Computed values

- HfSnTe4 in P-3m1, at 8 GPa: HSE12 computed band gap Eg 0.0 eV
- As₂In₆NPSb₂ in Cm: MACE-MPA-0 (machine-learned potential) volume per atom 28 Å^3/atom
- AlN₄Sc₃ in P2/m: DFT (r2SCAN) enthalpy of formation -1.9 eV atom⁻¹
- BaMn₂NP in Cmcm, at p = 2.5 GPa: PBEsol+DMFT (remark: not the ground state) max. long-lived d moment (PM state) 2.057 μ_B, largest instantaneous d-shell magnetic moment 2.751 μ_B